First-principles data

PBEsol (partly with r2SCAN force constants) + T-matrix and Boltzmann transport predicts that the Nb_Ga defect in GaAs (neutral, 2 unpaired electrons, 1e20 defects/cm³) (remark: the same calculation in r2SCAN missed its lab check; leaves out scattering by the defect's spin or reorientation; from a small supercell, whose images affect the defect strongly) has an average phonon-defect scattering rate at 0.5 THz of 0.047 ns⁻¹, an average phonon-defect scattering rate at 1 THz of 1.0 ns⁻¹, an average phonon-defect scattering rate at 1.5 THz of 12 ns⁻¹, an average phonon-defect scattering rate at 2 THz of 69 ns⁻¹, an average phonon-defect scattering rate at 3 THz of 40 ns⁻¹ and an average phonon-defect scattering rate at 4 THz of 4.9 ns⁻¹. PBEsol (partly with r2SCAN force constants) + T-matrix and Boltzmann transport gives a vacancy on Ga's site in β-Ga2O3 in C2/m (tetrahedral Ga site, charge -3, no free-carrier scattering, 1e20 defects/cm³) (remark: the same calculation in r2SCAN missed its lab check on dopants that give free carriers; the defect's scattering is probably a little low; the change in the bonds probably reaches beyond the atoms calculated; the longest shear waves are probably too slow; a lower structure may have been missed; this charge state may not be the stable one) an average phonon-defect scattering rate at 1 THz of 1.9 ns⁻¹. HSE06 (partly with r2SCAN force constants) + T-matrix and Boltzmann transport gives the Cd_Zn defect in ZnO (neutral, 1e20 defects/cm³) (remark: the same calculation in r2SCAN missed its lab check; the longest shear waves are probably too slow) an average phonon-defect scattering rate at 0.5 THz of 0.019 ns⁻¹ and an average phonon-defect scattering rate at 1 THz of 0.36 ns⁻¹. HSE06 (partly with r2SCAN force constants) + T-matrix and Boltzmann transport predicts that the Ga_In defect in cubic In2O3 (S6-symmetric In site, charge +2, no free-carrier scattering, 1e20 defects/cm³) (remark: the same calculation in r2SCAN missed its lab check on dopants that give free carriers; the defect's scattering is probably a little low; rough, as an atom is too loosely held to be harmonic) has an average phonon-defect scattering rate at 0.5 THz of 0.17 ns⁻¹, an average phonon-defect scattering rate at 1 THz of 3.0 ns⁻¹, an average phonon-defect scattering rate at 1.5 THz of 19 ns⁻¹, an average phonon-defect scattering rate at 2 THz of 75 ns⁻¹, an average phonon-defect scattering rate at 3 THz of 140 ns⁻¹ and an average phonon-defect scattering rate at 4 THz of 120 ns⁻¹. HSE06 (partly with r2SCAN force constants) + T-matrix and Boltzmann transport gives O on Si's site in diamond cubic Si in Fd-3m (neutral, O relaxed off the site, like an interstitial beside a vacancy, 1e20 defects/cm³) (remark: the same calculation in r2SCAN missed its lab check; from a small supercell, whose images affect the defect strongly) an average phonon-defect scattering rate at 1 THz of 0.93 ns⁻¹, an average phonon-defect scattering rate at 1.5 THz of 12 ns⁻¹, an average phonon-defect scattering rate at 2 THz of 270 ns⁻¹, an average phonon-defect scattering rate at 3 THz of 53 ns⁻¹, an average phonon-defect scattering rate at 4 THz of 120 ns⁻¹ and an average phonon-defect scattering rate at 6 THz of 150 ns⁻¹. HSE06 (partly with r2SCAN force constants) + T-matrix and Boltzmann transport predicts that the Cl_As defect in InAs (charge +2, no free-carrier scattering, 1e20 defects/cm³) (remark: the same calculation in r2SCAN missed its lab check on dopants that give free carriers; the defect's scattering is probably a little low) has an average phonon-defect scattering rate at 0.5 THz of 0.52 ns⁻¹, an average phonon-defect scattering rate at 1 THz of 36 ns⁻¹, an average phonon-defect scattering rate at 1.5 THz of 43 ns⁻¹ and an average phonon-defect scattering rate at 2 THz of 54 ns⁻¹. r2SCAN + T-matrix and Boltzmann transport predicts that Be on Al's site in zinc-blende AlAs in F-43m (charge -1, no free-carrier scattering, 1e20 defects/cm³) (remark: this method missed its lab check on dopants that give free carriers; the defect's scattering is probably a little low) has an average phonon-defect scattering rate at 0.5 THz of 0.0013 ns⁻¹, an average phonon-defect scattering rate at 1 THz of 0.026 ns⁻¹, an average phonon-defect scattering rate at 1.5 THz of 0.18 ns⁻¹, an average phonon-defect scattering rate at 2 THz of 0.84 ns⁻¹, an average phonon-defect scattering rate at 3 THz of 11 ns⁻¹ and an average phonon-defect scattering rate at 4 THz of 16 ns⁻¹. r2SCAN + T-matrix and Boltzmann transport gives the Zr_Sn defect in tetragonal rutile SnO2 (neutral, 1e20 defects/cm³) (remark: this method missed its lab check) an average phonon-defect scattering rate at 1.5 THz of 0.20 ns⁻¹, an average phonon-defect scattering rate at 2 THz of 0.86 ns⁻¹, an average phonon-defect scattering rate at 3 THz of 40 ns⁻¹, an average phonon-defect scattering rate at 4 THz of 18 ns⁻¹, an average phonon-defect scattering rate at 6 THz of 13 ns⁻¹ and an average phonon-defect scattering rate at 8 THz of 22 ns⁻¹. HSE06 (partly with r2SCAN force constants) + T-matrix and Boltzmann transport gives the Ru_B defect in BN in F-43m (charge +1, no free-carrier scattering, 1e20 defects/cm³) (remark: the same calculation in r2SCAN missed its lab check on dopants that give free carriers; the defect's scattering is probably a little low; from a small supercell, whose images affect the defect strongly) an average phonon-defect scattering rate at 3 THz of 3.1 ns⁻¹, an average phonon-defect scattering rate at 4 THz of 31 ns⁻¹, an average phonon-defect scattering rate at 6 THz of 250 ns⁻¹, an average phonon-defect scattering rate at 8 THz of 55 ns⁻¹, an average phonon-defect scattering rate at 12 THz of 54 ns⁻¹ and an average phonon-defect scattering rate at 16 THz of 93 ns⁻¹. HSE06 (partly with r2SCAN force constants) + T-matrix and Boltzmann transport predicts that the Ga_Al defect in AlSb (neutral, 1e20 defects/cm³) (remark: the same calculation in r2SCAN missed its lab check) has an average phonon-defect scattering rate at 0.5 THz of 0.0083 ns⁻¹, an average phonon-defect scattering rate at 1 THz of 0.20 ns⁻¹, an average phonon-defect scattering rate at 1.5 THz of 3.3 ns⁻¹, an average phonon-defect scattering rate at 2 THz of 16 ns⁻¹ and an average phonon-defect scattering rate at 3 THz of 8.8 ns⁻¹. PBEsol (partly with r2SCAN force constants) + T-matrix and Boltzmann transport predicts that the Ca_In defect in ZnInGaO4 in R3m (ordered model, charge -1, no free-carrier scattering, 1e20 defects/cm³) (remark: the same calculation in r2SCAN missed its lab check on dopants that give free carriers; the defect's scattering is probably a little low; the real, disordered material conducts heat much less well) has an average phonon-defect scattering rate at 0.5 THz of 0.013 ns⁻¹, an average phonon-defect scattering rate at 1 THz of 0.19 ns⁻¹, an average phonon-defect scattering rate at 1.5 THz of 0.89 ns⁻¹, an average phonon-defect scattering rate at 2 THz of 2.2 ns⁻¹, an average phonon-defect scattering rate at 3 THz of 23 ns⁻¹ and an average phonon-defect scattering rate at 4 THz of 26 ns⁻¹. HSE06 (partly with r2SCAN force constants) + T-matrix and Boltzmann transport predicts that the Ta_Al defect in AlN (charge +2, no free-carrier scattering, 1e20 defects/cm³) (remark: the same calculation in r2SCAN missed its lab check on dopants that give free carriers; the defect's scattering is probably a little low) has an average phonon-defect scattering rate at 2 THz of 8.5 ns⁻¹, an average phonon-defect scattering rate at 3 THz of 210 ns⁻¹, an average phonon-defect scattering rate at 4 THz of 440 ns⁻¹, an average phonon-defect scattering rate at 6 THz of 120 ns⁻¹, an average phonon-defect scattering rate at 8 THz of 95 ns⁻¹ and an average phonon-defect scattering rate at 12 THz of 120 ns⁻¹.